First-principles data

At the r2SCAN on HSE06 geometries level, Y replacing Al paired with La replacing Al (Y(Al)–La(Al)) in alpha-Al2O3 (space group R-3c, #167) (charge +1, spin 1/2, about C1 symmetry, nucleus: O with 2 Al at 1.88 to 1.95 Å, 1 O at 2.12 Å, 1 La at 2.20 Å and 1 Y at 2.26 Å, 2.12 Å from the atom with the most spin) (remark: in a test radical the isotropic part was over 25% off the all-electron value) shows a ¹⁷O A_iso of -83.8 MHz and a ¹⁷O dipolar hyperfine coupling T (A∥ = a_iso + 2T) of -65.0 MHz.
At the PBEsol on HSE06 geometries level, S on O's site next to Sn on Si's site in alpha-quartz SiO2 (space group P3221) (charge +3, spin 1/2, about C1 symmetry, nucleus: O with 2 Si at 1.61 to 1.62 Å, 2.97 Å from the atom with the most spin) shows a ¹⁷O A_iso of -10.9 MHz, a ¹⁷O dipolar hyperfine coupling T (A∥ = a_iso + 2T) of -4.42 MHz, an e²qQ/h for ¹⁷O of -5.06 MHz and a net spin within the atom's Voronoi cell of 0.033 electrons.
At the r2SCAN on HSE06 geometries level, an O interstitial paired with Nb replacing Hf (O(i)–Nb(Hf)) in monoclinic HfO2 (charge 0, spin 1/2, about C1 symmetry, nucleus: O with 3 Hf at 2.04 to 2.16 Å, 2.55 Å from the atom with the most spin) (remark: this charge is never the stable one; in a test radical the isotropic part was over 25% off the all-electron value) shows a ¹⁷O A_iso of -9.27 MHz and a ¹⁷O dipolar hyperfine coupling T (A∥ = a_iso + 2T) of -6.20 MHz.
At the PBEsol on HSE06 geometries level, Sn replacing Ga paired with Fe replacing Ga (Sn(Ga)–Fe(Ga)) in beta-Ga2O3 (space group C2/m, #12) (charge +1, spin 5/2, on the Ga site with 6 O at a mean 2.00 Å and the Ga site with 6 O at a mean 2.00 Å, about C1 symmetry, nucleus: O with 2 Ga at 1.84 Å and 1 Fe at 1.93 Å, 1.93 Å from the atom with the most spin) shows a ¹⁷O A_iso of -17.2 MHz, a ¹⁷O dipolar hyperfine coupling T (A∥ = a_iso + 2T) of -1.46 MHz, an e²qQ/h for ¹⁷O of 5.26 MHz and a net spin within the atom's Voronoi cell of 0.164 electrons.
At the DD-PBE0 on HSE06 geometries level, Ga on Ge's site in rutile GeO2 (space group P42/mnm) (charge 0, spin 1/2, about Cs symmetry, nucleus: O with 3 Ge at 1.86 to 1.92 Å, 2.66 Å from the atom with the most spin, mean of 2 alike) shows a ¹⁷O A_iso of -1.54 MHz, a ¹⁷O dipolar hyperfine coupling T (A∥ = a_iso + 2T) of -3.92 MHz, an e²qQ/h for ¹⁷O of 7.58 MHz and a net spin within the atom's Voronoi cell of 0.018 electrons.
According to PBEsol on HSE06 geometries, Fe replacing Y (Fe(Y)) in cubic Y2O3 (charge +1, spin 2, on the Y site with 6 O at a mean 2.28 Å, about Ci symmetry, nucleus: O with 1 Fe at 1.94 Å and 3 Y at 2.39 to 2.42 Å, 1.94 Å from the atom with the most spin, mean of 2 alike) has a ¹⁷O A_iso of -3.39 MHz, a ¹⁷O dipolar hyperfine coupling T (A∥ = a_iso + 2T) of 2.72 MHz, an e²qQ/h for ¹⁷O of -4.38 MHz and a net spin within the atom's Voronoi cell of 0.088 electrons.
According to HSE06, Sc replacing Mg paired with Ga replacing Mg (Sc(Mg)–Ga(Mg)) in MgO (charge +1, spin 1/2, about C2v symmetry, nucleus: O with 1 Ga at 2.02 Å and 5 Mg at 2.11 to 2.15 Å, 2.02 Å from the atom with the most spin, mean of 2 alike) (remark: this charge is never the stable one) has a ¹⁷O A_iso of -87.4 MHz, a ¹⁷O dipolar hyperfine coupling T (A∥ = a_iso + 2T) of -8.63 MHz, an e²qQ/h for ¹⁷O of -1.95 MHz, an asymmetry of the EFG tensor of 0.06, a net spin within the atom's Voronoi cell of 0.057 electrons and a s contribution to the site's PAW-sphere spin magnetisation of 0.010 electrons.
According to r2SCAN on HSE06 geometries, an O interstitial paired with Ta replacing Hf (O(i)–Ta(Hf)) in ordered Hf0.5Zr0.5O2 (space group Pc, #7) (polar orthorhombic phase, Hf and Zr in alternate (001) planes, charge -2, spin 1/2, about C1 symmetry, nucleus: O with 1 Ta at 2.12 Å, 2 Zr at 2.17 to 2.21 Å and 1 Hf at 2.27 Å, 2.12 Å from the atom with the most spin) (remark: in a test radical the isotropic part was over 25% off the all-electron value) has a ¹⁷O A_iso of -2.92 MHz and a ¹⁷O dipolar hyperfine coupling T (A∥ = a_iso + 2T) of -3.16 MHz.
At the DD-PBE0 on HSE06 geometries level, Al on La's site next to Zr on La's site in hexagonal La2O3 (space group P-3m1) (charge 0, spin 1/2, about Cs symmetry, nucleus: O with 1 Zr at 2.05 Å and 3 La at 2.40 to 2.46 Å, 2.05 Å from the atom with the most spin, mean of 2 alike) (remark: this charge is never the stable one) shows a ¹⁷O A_iso of -2.49 MHz, a ¹⁷O dipolar hyperfine coupling T (A∥ = a_iso + 2T) of -4.41 MHz, an e²qQ/h for ¹⁷O of -0.56 MHz and a net spin within the atom's Voronoi cell of 0.062 electrons.
According to HSE06, Na replacing Zn paired with Li replacing Zn (Na(Zn)–Li(Zn)) in ZnO (charge -1, spin 1/2, about C1 symmetry, nucleus: O with 4 Zn at 1.95 to 1.99 Å, 3.0 Å from the atom with the most spin) has a ¹⁷O A_iso of -2.00 MHz, a ¹⁷O dipolar hyperfine coupling T (A∥ = a_iso + 2T) of -4.49 MHz, an e²qQ/h for ¹⁷O of -0.41 MHz, an asymmetry of the EFG tensor of 0.44, a net spin within the atom's Voronoi cell of 0.023 electrons and a Np↑ − Np↓ in the atom's PAW sphere of 0.022 electrons.
At the PBEsol on HSE06 geometries level, F replacing O paired with Al replacing Si (F(O)–Al(Si)) in zircon-type HfSiO4 (charge +1, spin 1/2, about C1 symmetry, nucleus: O with 1 Si at 1.63 Å and 2 Hf at 2.13 to 2.27 Å, 2.77 Å from the atom with the most spin) shows a ¹⁷O A_iso of -3.07 MHz, a ¹⁷O dipolar hyperfine coupling T (A∥ = a_iso + 2T) of -7.79 MHz, an e²qQ/h for ¹⁷O of -2.26 MHz and a net spin within the atom's Voronoi cell of 0.048 electrons.
According to DD-PBE0 on HSE06 geometries, an O vacancy paired with Mg replacing Zr (V(O)–Mg(Zr)) in monoclinic ZrO2 (charge +1, spin 1/2, on the O site with 3 Zr at a mean 2.09 Å, about C1 symmetry, nucleus: O with 3 Zr at 2.05 to 2.20 Å, 2.6 Å from the atom with the most spin) (remark: this charge is never the stable one) has a ¹⁷O A_iso of -15.4 MHz, a ¹⁷O dipolar hyperfine coupling T (A∥ = a_iso + 2T) of -12.9 MHz and a net spin within the atom's Voronoi cell of 0.075 electrons.